First-principles data

Formula & Symmetry & System & Theory & Remark & Result \\
\hline
the reaction Ru(CH3)F4* → RuF4* + CH3* on Al/Ru-terminated RuAl(110) & - & - & optB88-vdW//rev-vdW-DF2 & this method puts whole depositions too far uphill & reaction energy with each species adsorbed separately -0.36 eV \\
zinc blende GaP & F$\bar{4}$3m, #216 & $\mathrm{Si_{Ga}}$–$\mathrm{Si_{Ga}}$ complex, charge +1, C2v symmetry, local vibrational mode: the 6th highest of 6, mostly of atoms other than the defect's Si and Si, in a phonon gap & r²SCAN & its lab check passed, but had no case like this; a nearby empty level may soften the modes too much & harmonic vibrational frequency 306 cm-1; mode wavenumber in the harmonic approximation when both Si atoms in the defect are ³⁰Si rather than ²⁸Si 305 cm-1 \\
glassy Ga$_2$O$_3$ & - & O atom (bonded to 3 Ga; 2.57 Å from the defect) at an O vacancy (charge 0; the missing O was bonded to 3 Ga; nearest metals Ga at 2.1 Å, Ga at 2.1 Å, Ga at 2.3 Å, Ga at 3.0 Å and Ga at 3.2 Å) & r²SCAN & not checked against measurements; a learned potential made the glass; with the core hole its sign may differ & initial-state O 1s core-level binding energy shift relative to the O average in the defect-free film 0.69 eV; initial-state O 1s core-level binding energy shift relative to the same atom in the defect-free structure 0.50 eV \\
Sn substituting for one Si atom in the outermost atomic layer of Si-terminated ZrSi$_2$(021) & - & lattice parameters c < a < b & RPBE on rescaled rev-vdW-DF2 geometries & the same calculation in rev-vdW-DF2 missed its lab check on pure metals & E$_{sub}$ (Sn replacing Si, solid α-Sn and solid Si references) -0.15 eV; segregation energy relative to the equivalent site 5.6 Å below the surface (negative if this site is favored) -1.58 eV \\
gas-phase protolysis WH(CH3O)Cp2 + CH3OH → W(CH3O)2Cp2 + H2 & - & - & transition-state theory with Eckart tunneling on PBE0-D3(BJ)//ωB97X-D3(BJ) & the same calculation in ωB97M-V missed its lab check on rates & log10 k$_{HPL}$ at 100 °C (k in cm³/molecule/s) -41.7; log10 k$_{HPL}$ at 200 °C (k in cm³/molecule/s) -35.9; log10 k$_{HPL}$ at 300 °C (k in cm³/molecule/s) -32.0; log10 k$_{HPL}$ at 400 °C (k in cm³/molecule/s) -29.3 \\
polar orthorhombic (Pca21) Hf0.5Zr0.5O2 with uncompensated vacancies on 1.56% of the O sites & - & clamped to the polar phase's (001) plane at 0% biaxial strain, in its own lowest orientation, one quasi-random Hf16Zr16O63 cell & r²SCAN & not checked against measurements & total energy relative to the ferroelectric orthorhombic (Pca2_1) film 0.0 meV per formula unit \\
α-cristobalite SiO2(101) with 4.9 single silanols per nm² & - & band of the Si-O stretch of O bonded to Si and W (mixed with the W-O stretch of O bonded to Si and W; one mode per cell) at the reacting site after the step O-SiMe3* + WF6 → O-WF5* + SiMe3F (earlier: SiMe3(NMe2) binds at O-H and loses NMe2 as HNMe2), 1.6 nm² cell & r²SCAN+rVV10 & not checked against measurements; the product may have lower forms & IR intensity per cell with the field normal to the surface 590 km/mol \\
bare Ir(111) & - & ordered monolayer of the phosphonic acid C18H39O3P (R-PO(OH)2 → RPO3H* + ½ H2, R = octadecyl), 4.49 molecules per nm², 2 per cell & r²SCAN+rVV10 on rev-vdW-DF2 geometries & this kind of calculation missed its lab check; such changes were mostly too negative; a proton has passed between the heads, so the equation gives their average form & Φ$_{coated}$ − Φ$_{uncoated}$ -2.40 eV \\
exchange reaction Pt(CH$_3$)$_2$(CO)$_2$(g) + GeH$_4$(g) → PtH(CH$_3$)(CO)$_2$(g) + GeH$_3$CH$_3$(g) & - & - & CCSD(T)//ωB97X-D3(BJ) & not checked against measurements & molar reaction enthalpy Δ$_r$H at T = 298 K -25.7 kJ mol⁻¹ \\
In-Ga-O in the amorphous phase (In:Ga at. ratio 2:1) & - & O atom (bonded to 1 In and 2 Ga at 1.88 to 2.12 Å), quenched sample no. 7, free of defects & LAK on r²SCAN geometries & such values missed their lab check; a learned potential made the glass & ¹⁷O quadrupolar coupling constant C_Q 3.59 MHz \\
clean (100)-oriented tungsten surface & - & one impact of a neutral 25 eV He atom, perpendicular impact, aimed 0.93 Å laterally from a surface W atom at the very top and 1.44 Å from a deeper W atom 1.5 Å beneath the top, 0 K slab & RPBE on r²SCAN geometries & not checked against measurements; one trajectory, not a mean & irreversible energy change: relaxed slab with the He and all ejecta at rest, over the untouched slab and the free projectile 6.53 eV \\
the reaction AlCl3I* → AlCl3* + I* on Al/Cu-terminated η2-CuAl(001) (axes b < c < a) & - & - & harmonic transition-state theory on r²SCAN+rVV10//rev-vdW-DF2 & the same calculation in rev-vdW-DF2 missed its lab check on barriers & log10(k$_1$/s⁻¹), forward step, T = 200 °C 11.2; log10(k$_1$/s⁻¹), forward step, T = 300 °C 11.4; log10(k$_1$/s⁻¹), forward step, T = 400 °C 11.6; log10 of the backward rate constant in site⁻¹ s⁻¹ at 300 °C and unit coverages 7.7 \\
Ru(CH3)Cp(CO)2 adsorbed on Ru(0001) precovered with 10.1 H per nm² & - & 1.59 nm² cell & rev-vdW-DF2 & this method missed its lab check on clean surfaces; it may split as it lands; the search may have missed a lower arrangement of the layer & change in adsorption energy relative to the clean surface (positive = weaker binding) 0.32 eV \\
Ni$_2$Si & Pnma, #62 & $\mathrm{Ni_{i}}$ & r²SCAN & this method missed its lab check on diffusion in compounds; the path runs obliquely to this direction & E$_m$ (∥ a) 0.29 eV; sum of defect formation energy and migration barrier along a, stoichiometric crystal at 300 °C 3.62 eV \\
SiO2 on 4H-SiC(11-20) & - & C atom (bonded to 2 C at 1.64 to 1.65 Å and 1 Si at 1.82 Å; 0.7 Å from the defect's centre; 1.2 Å into the 4H-SiC from the interface) at a Si vacancy (charge -2; 0.7 Å into the 4H-SiC from the interface) in a stack & r²SCAN ΔSCF on HSE06 geometries & atoms' shifts narrowly missed their lab check; one small model of the interface; atoms move off their sites; not converged with the cell's size & C 1s core-level shift relative to the same atom in the defect-free structure -1.15 eV \\
hydroxylated monoclinic ZrO2(-111), with 4.5 bridging OH per nm² & - & Cl atom (bonded to B; accepting an H bond from O) of intact adsorbed BCl3, coverage 0.75 per nm² & PBEsol ΔSCF on r²SCAN+rVV10 geometries & not checked against measurements; a bond of the surface opens & ΔBE(Cl 2p3/2) vs. Cl bonded to B in BCl$_3$(g) -2.52 eV \\
gas-phase dissociative electron attachment e⁻ + CoCp(C2Me2)(CO) → CoCp(C2Me2)⁻ + CO & - & C2Me2: 2-butyne & ωB97M-V//ωB97X-D3(BJ) & not checked against measurements & thermodynamic energy threshold E$_{thr}$ at 0 K -0.07 eV \\
amorphous In-Ga oxide (In:Ga = 3:1) & - & O atom (neighbours In at 2.05 Å (which has 4 O), In at 2.12 Å (6 O), In at 2.15 Å (6 O); 2.65 Å from the defect) at interstitial H (charge -1; as H on metal; nearest metals In at 2.0 Å, In at 2.1 Å, In at 2.1 Å, In at 2.4 Å and In at 4.0 Å) & HSE06 on r²SCAN geometries & such values missed their lab check; a learned potential made the glass; usually not the lowest form at this charge & ¹⁷O quadrupolar coupling constant C_Q -1.61 MHz; η (EFG) 0.59 \\
SiF$_3$ on the Si-precovered (14.5 atoms nm⁻²), Si-terminated tetragonal WSi$_2$(112) surface & - & 1.24 nm² of surface per periodic cell & rev-vdW-DF2 & this method missed its lab check on clean surfaces; an adsorbed state may be short-lived; the search may have missed a lower arrangement of the layer & ΔE$_f$ (vs. HF(g), SiH$_4$(g), H$_2$(g)) -4.67 eV; change in adsorption energy relative to the clean surface (positive = weaker binding) -0.02 eV \\
the gas-phase protolysis RuCl2(CO)3 + N2H4 → Ru(NH2NH)Cl(CO)3 + HCl & - & - & r²SCAN-D4//ωB97X-D3(BJ) & the same calculation in ωB97M-V missed its lab check on activation energies & enthalpy of the singlet transition state for step 2 of 2 relative to the separated reactants at 298 K -55.1 kJ mol⁻¹ \\
B1 MgO & - & $\mathrm{Li_{Mg}}$–$\mathrm{B_{Mg}}$ complex, minimum-energy configuration at every charge state & r²SCAN & not checked against measurements & relaxation volume in charge state 0 0.4 Å^3; lowest (most negative or least positive) strain derivative of the formation energy among defect orientations, (001) biaxial tension, q = 0 -17 meV/%; largest (most positive or least negative) strain derivative of the formation energy among defect orientations, (001) biaxial tension, q = 0 18 meV/%; rate of change of the formation energy with uniaxial-stress tensile strain along [110], q = 0, lowest value over orientations -32 meV/%; strain sensitivity of the defect formation energy under [110] uniaxial tensile stress, signed maximum over orientations (q = 0) 39 meV/% \\
aqueous GaCl2(H2O)-NH2 & - & before any attack on the bond shown by the dash & ωB97M-V/SMD//B3LYP-D4 & - & Wiberg bond order between the central Ga and the leaving N 0.48; IAO charge on the central Ga atom 1.08 e; intrinsic atomic orbital (IAO) charge of the departing nitrogen -0.78 e; ε$_{HOMO}$ -10.737 eV; energy of the lowest unoccupied molecular orbital (which may be diffuse) 0.388 eV \\
monoclinic HfO$_2$ & P2$_1$/c, #14 & $\mathrm{V_{O}}$–$\mathrm{W_{Hf}}$ complex, charge -1, spin 3/2, on the O site with 3 Hf at a mean 2.08 Å, about C1 symmetry, nucleus: Hf with 7 O at 2.05 to 2.25 Å, 3.31 Å from the atom with the most spin & DD-PBE0 on HSE06 geometries & - & integrated spin magnetization in the atom's Voronoi volume 0.015 electrons \\
(110) surface of ZnF$_2$ with one extra ZnF$_2$ unit & - & reaction ZnBr* + F* → ZnFBr(g) at the added Zn atom (originally bonded to 5 F), simulation cell with a 1.65 nm² cross-section parallel to the surface & ωB97M-V//r²SCAN+rVV10 & not checked against measurements & E$_{des}$(etch product) 2.12 eV \\
wurtzite ZnO & P6$_3$mc, #186 & $\mathrm{Si_{Zn}}$–$\mathrm{N_{O}}$ complex, charge +1, Cs symmetry, local vibrational mode: the 7th highest of 10, in a phonon gap & r²SCAN & its lab check passed, but had no case like this & harmonic vibrational frequency 369 cm-1; harmonic vibrational frequency with silicon-30 substituted for the defect's silicon-28 atom 369 cm-1; harmonic LVM frequency (defect nitrogen as ¹⁵N instead of ¹⁴N) 368 cm-1 \\
dissociation of adsorbed N$_2$O into adsorbed N$_2$ and O on CO-precovered Rh(111) (9.9 CO per nm²) & - & 1.01 nm² of surface per periodic cell & rev-vdW-DF2 & the saddle is mainly another motion than the bond's breaking & breaking N-O bond distance at the TS 1.26 Å; magnitude of the imaginary vibrational wavenumber at the saddle point, slab kept rigid 170 cm-1; net Bader charge on the adsorbate in the activated complex -0.32 e; ΔE$_{ZPE}$‡ for the forward reaction -0.06 eV \\
SiC & P63mc & N on Si's site at the Si core of the Frank partial of vacancy type, 4H polytype, Burgers vector 1/4[0001], line along ⟨11-20⟩, fault plane (0001), lowest core structure found, one defect per 12.3 Å of line & dielectric-dependent r²SCAN hybrid on r²SCAN geometries & the same calculation in r2SCAN missed its lab check in Si; the core shifts or is rebuilt, so it depends on the defects' spacing & segregation energy to the dislocation for charge state +1, sign chosen so that positive means attraction 5.92 eV \\
Ge (Fd-3m) with Se on 1.56% of the Ge sites (6.8×10²⁰ cm⁻³) & - & periodic array of neutral dopants, at the undoped r2SCAN lattice, no spin-orbit coupling, conduction band edge taken at L & LAK on r²SCAN geometries & not checked against measurements; its carriers are neither clearly free nor bound & calculated change in the gap between the host-like VBM and CBM on doping -0.023 eV \\
a-InGaZnO$_4$ with OH coverage of 6.9 nm⁻² & - & Mo atom (in F4Mo; bonded to 4 F, and to 2 O of the surface) of the adsorbed product of the step O-H* + O-MoF5* → (O)2MoF4* + HF (earlier: MoF6 binds at O-H and loses F as HF), adsorption density 0.86 nm⁻² & r²SCAN ΔSCF on r²SCAN+rVV10 geometries & not checked against measurements; one small patch, and a learned potential made the glass; the surface is metastable, as it has a lower form; the product may have lower forms; less sure for a transition metal in a compound & initial-state part of BE(Mo 3d5/2) − BE(3d5/2 of Mo bonded to 6 F in MoF$_6$ gas) -2.84 eV \\
Ga-Zn-O in the amorphous phase (Ga:Zn at. ratio 1:2) & - & Ga atom (bonded to 4 O; 2.45 Å from the defect) at interstitial H (charge +1; as a hydroxyl; nearest metals Ga at 2.5 Å, Zn at 2.5 Å, Zn at 2.8 Å, Ga at 3.0 Å and Zn at 3.3 Å) & r²SCAN & not checked against measurements; a learned potential made the glass; includes a lasting rearrangement of the glass; without the cell's charged background, about 0.2 eV higher per unit of positive charge; with the core hole its sign may differ & initial-state Ga 1s core-level binding energy shift relative to the Ga average in the defect-free film 0.02 eV; initial-state Ga 1s core-level binding energy shift relative to the same atom in the defect-free structure 0.21 eV \\
wurtzite GaN & P6$_3$mc, #186 & $\mathrm{Mn_{Ga}}$–$\mathrm{Be_{Ga}}$ complex, charge -1, spin 2, about Cs symmetry, nucleus: Mn with 4 N at 1.92 to 2.04 Å, part of the defect and with the most spin & HSE & transition-metal guests' couplings missed their lab check; the orbital term is left out, and may be large & smallest-magnitude principal value of the ⁵⁵Mn hyperfine tensor -48.5 MHz; ⁵⁵Mn A-tensor principal component (middle by magnitude) -96.8 MHz; largest-magnitude principal value of the ⁵⁵Mn hyperfine tensor -147 MHz; core contribution to the isotropic hyperfine coupling A$_{iso}$(⁵⁵Mn) -238 MHz \\
N on O's site in amorphous In-Ga-Zn oxide (In:Ga:Zn = 3:1:2) & - & at an O site originally bonded to Zn at 1.93 Å, In at 2.17 Å, Zn at 2.22 Å, In at 2.26 Å, Fermi level at the conduction band minimum, against ½N2 and ½O2 & HISS & a learned potential made the glass; not checked against measurements, and a related check on crystals missed; one site in one model; includes a lasting rearrangement of the glass & E$_f$ (q = +1) 5.98 eV \\